Calculated properties

compound, symmetry, case, method, remark, result
the reaction CHCHCC* → C2H2* + C2* on Mo(110), -, -, RPBE//rev-vdW-DF2, -, "forward barrier Ea,fwd, referenced to the adsorbed reactant 0.31 eV"
MgO, Fm-3m, interstitial Ti, r²SCAN, the spin is unsure; a lower state may be missing, Ti local moment for q = 0 (PAW sphere) 1.60 Bohr magnetons
Al(CH3)ClF adsorbed on Al-terminated RuAl(100), -, -, rev-vdW-DF2, this method missed its lab check on binding energies, "ΔG_ads (harmonic approximation, 200 °C, 10 Pa) -0.91 eV; ΔG_ads (harmonic approximation, 300 °C, 10 Pa) -0.62 eV; ΔG_ads (harmonic approximation, 400 °C, 10 Pa) -0.34 eV"
amorphous Al2O3 with 7.2 OH per nm², -, "surface Al atom (bonded to 4 O, and to O of the adsorbate; 1.5 Å below the adsorbate-free surface's top heavy atom) beside reacted HCHO (turned into CH3O2 (with OH from the slab, on Al)), coverage 0.90 per nm²", r2SCAN ΔSCF on r2SCAN+rVV10 geometries, "one small patch, and a learned potential made the glass; the surface is metastable, as it has a lower form; other products may be lower", "Al 2p3/2 binding energy shift relative to the substrate peak 0.45 eV; Al 2p3/2 XPS shift due to initial-state effects, measured from the substrate's own peak 0.13 eV; core-hole screening contribution to the Al 2p3/2 BE shift relative to the substrate signal 0.32 eV"
amorphous Ga-Zn oxide (Ga:Zn = 1:1), -, "O atom (bonded to 1 Ga and 3 Zn; 3.93 Å from the defect) at interstitial H (charge -1; as a hydroxyl; nearest metals Ga at 2.4 Å, Ga at 2.5 Å, Zn at 2.5 Å, Ga at 2.7 Å and Ga at 2.9 Å)", LAK on r2SCAN geometries, "such values missed their lab check; a learned potential made the glass; metals trap two of the electrons, and in HSE06 such forms are almost never as stable as charge +1; includes a lasting rearrangement of the glass; the sign means little, as η is near 1", oxygen-17 quadrupolar coupling C_Q -3.22 MHz
gas-phase dissociation MoO2Cl2(OMe2)⁺ (in loosely held pieces) → MoO2Cl2 + Me2O⁺, -, -, ωB97M-V//ωB97X-D3(BJ), not checked against measurements, dissociation energy at 0 K 0.43 eV
substitutional Al on the Ti site in amorphous TiB2, -, average over sites, r²SCAN, not checked against measurements; a learned potential made the glass, substitution energy relative to bulk Al and bulk Ti 2.01 eV
"Si(100)-(2×1), with one NH2 and one H on each dimer, and every NH2 on the same side of the row", -, "Cl atom (in Cl2MoO; bonded to Mo; one of 2 alike) of reacted MoO2Cl2 (split into Cl2MoO (on N) and O (on Si)), coverage 0.85 per nm²", HSE06 ΔSCF on r2SCAN+rVV10 geometries, "its lab check passed, but had no case like this; other products may be lower", "Cl 2p3/2 core-level binding energy (CLBE, from the surface's pre-adsorption vacuum level, aligned to one measured peak) 201.52 eV"
gaseous Mn(CO)4, -, name: tetracarbonylmanganese, ωB97M-V without VV10//ωB97X-D3(BJ), not checked against measurements; a ground state's spin is unsure, average static electronic dipole polarizability 15.9 Å3
bare C54-TiSi2(001), -, "tetrakis(dimethylamido)hafnium adsorbed on a full inhibitor layer of acetylacetone (enol) (bound by Hacac → C5H7O2* + H*; 2.6 per nm²), less one molecule per cell,, 1.57 nm² cell, gas at 10 Pa", transition-state theory on r2SCAN+rVV10, not checked against measurements; the slab has a lower form; with estimated vibrations, "lg θeq for molecular adsorption at 250 °C, with no reactions considered 0.0"
dissociative electron capture by gaseous YCl2(NCO) to form the YCl2⁻ anion and neutral NCO, -, -, CCSD(T)//ωB97X-D3(BJ), not checked against measurements, thermodynamic threshold energy at 0 K 3.72 eV
gas-phase dissociative electron attachment e⁻ + Ir(C5Me5)(C2H4)2 → Ir(C5Me5)(C2H4)⁻ + C2H4, -, -, r2SCAN-D4//ωB97X-D3(BJ), not checked against measurements, thermodynamic threshold energy at 0 K 1.44 eV
the gas-phase ion-pair formation e⁻ + ZnH(CF3) → ZnH⁺ + CF3⁻ + e⁻, -, -, CCSD(T)//ωB97X-D3(BJ), not checked against measurements, thermodynamic threshold energy at 0 K 9.36 eV
zinc-blende BP, F-43m, "As on P's site, neutral", HSE06 (partly with r2SCAN force constants) + T-matrix and Boltzmann transport, the same calculation in r2SCAN missed its lab check, lattice contribution to the thermal conductivity at 300 K with 1 × 10¹⁷ defects per cm³ 533 W/m·K; κL at 300 K with 1 × 10¹⁸ defects/cm³ 511 W/m·K; κL at 300 K with 1 × 10¹⁹ defects/cm³ 406 W/m·K; phononic thermal conductivity at 300 K with 1 × 10²⁰ defects per cubic centimeter 220 W/m·K; κL at 300 K with 1 × 10²¹ defects/cm³ 83.0 W/m·K
the transition state of the gas-phase ligand exchange HfF4 + Si2H6 → HfHF3 + SiH3SiH2F, -, singlet path, ωB97X-D3(BJ), -, absolute frequency of the imaginary mode 202 cm^-1; Hf···Si separation in the additional bonding contact between the reactants 3.03 Å; bond order (Mayer) of the additional Hf···Si bonding interaction between the reactants 0.17; net Hirshfeld charge on the first reactant moiety -0.10 e
chlorinated monoclinic HfO2(-111) surface with 2.3 terminal and 6.9 bridging Cl atoms per nm², -, "reaction Cl* + BuSH → SBu* + HCl (BuSH = butanethiol), 1.31 nm² surface unit cell", rev-vdW-DF2//r2SCAN+rVV10, not checked against measurements; includes the strain of a crowded layer, "ΔE, separated reactants → adsorbed products 0.12 eV; net reaction energy with reactants and products at infinite separation 0.46 eV; desorption energy of the gaseous by-product 0.34 eV"
an adlayer of atomic Cl on Si-terminated hexagonal MoSi2(10-11), -, 1.07 nm² cell, rev-vdW-DF2, "not checked against measurements; the surface itself rearranges; at best metastable in rev-vdW-DF2; may be far too high, as forms that rebuild the surface were set aside", "E_f per adsorbate at 13.1 nm⁻² (average, referenced to Cl2(g)) -1.44 eV"
adsorbed CH2CHC on Rh(111), -, -, rev-vdW-DF2, -, net adsorbate charge (Bader partitioning of the electron density) -0.36 e; work function change upon adsorption at one adsorbate per 1.01 nm² -0.39 eV; upper end of the adsorbate's harmonic vibrational spectrum 3030 cm^-1
gamma-InSe, "R3m, #160", "Sn-for-Se substitution (Sn_Se), Wyckoff 3a site, 3-fold coordinated by In, mean neighbour distance 2.65 Å", r2SCAN+rVV10, this charge state isn't settled, Bader charge on Sn for defect charge state q = 0 0.04 e
melt-quenched amorphous InGaZnO4 (quench rate 270 K/ps), -, "O atom (bonded to 2 Ga and 1 Zn; 3.44 Å from the defect) at interstitial H (charge -1; as a hydroxyl; nearest metals In at 2.7 Å, In at 2.8 Å, Ga at 3.2 Å, In at 3.5 Å and Zn at 3.5 Å)", r²SCAN, "such values missed their lab check; a learned potential made the glass; it may ionize in a larger cell; metals trap two of the electrons, and in HSE06 such forms are almost never as stable as charge +1", oxygen-17 quadrupolar coupling C_Q 5.02 MHz; asymmetry parameter of the nuclear quadrupole interaction 0.69
the gas-phase dissociative electron attachment e⁻ + GeMeCl2 → GeCl2⁻ + CH3, -, -, ωB97M-V//ωB97X-D3(BJ), not checked against measurements, thermodynamic threshold energy at 0 K -0.20 eV
gas-phase reaction BCl2(NiPr2) → BHCl2 + iPrN=CMe2, -, -, ωB97M-V//PBE0-D3(BJ), not checked against measurements, "ΔH^‡(298 K), single step 203.7 kJ mol⁻¹; single-step Gibbs free energy barrier at 298 K and 1 bar 203 kJ mol⁻¹; single-step Gibbs free energy barrier at 500 K and 1 bar 202 kJ mol⁻¹; single-step Gibbs free energy barrier at 700 K and 1 bar 201 kJ mol⁻¹"
amorphous Si3N4 with 4.3 NH2 and 4.3 NH per nm², -, "reaction N-H* + HfCl4 → N-HfCl3* + HCl at a full inhibitor layer of benzotriazole (bound by benzotriazole + NH2* → C6H4N3* + NH3; 3.4 per nm²), less one molecule per cell,, 1.16 nm² cell", optB88-vdW//r2SCAN+rVV10, not checked against measurements; its edge-sharing tetrahedra may be unusually reactive; one patch of a glass that a learned potential made; the slab has a lower form, net reaction energy with reactants and products at infinite separation 0.24 eV
hydrogen interstitial (H_i) in a-In-Ga-Zn-O with In:Ga:Zn = 3:1:2, -, realization no. 4 of the 168-atom cell, DD-PBE0 + transition-state theory with r2SCAN prefactors, "a learned potential made the glass; the activation energy is too high, to judge by measurements", log₁₀(D / cm² s⁻¹) in charge state +1 at 100 °C -17.3; log₁₀(D / cm² s⁻¹) in charge state +1 at 200 °C -13.9; log₁₀(D / cm² s⁻¹) in charge state +1 at 300 °C -11.6; log₁₀(D / cm² s⁻¹) in charge state +1 at 400 °C -10.1